Calculated properties

HSE06 ΔSCF on r2SCAN+rVV10 geometries predicts that a surface Hf atom (bonded to 6 O, and to Cl of the adsorbate; 1.7 Å below the adsorbate-free surface's top heavy atom) beside the adsorbed product of the step O-H* + O-HfCl3* → (O)2HfCl2* + HCl (earlier: HfCl4 binds at O-H and loses Cl as HCl) on monoclinic HfO2(-111) hydroxylated to 2.3 bridged and 2.3 terminal OH groups/nm² (adsorbed at a surface density of 0.76 × 10¹⁴ per cm²) (remark: its lab check passed, but had no case like this; the product may have lower forms; less sure for a transition metal in a compound) has a ΔEB(Hf 4f7/2) relative to the substrate line of 0.39 eV.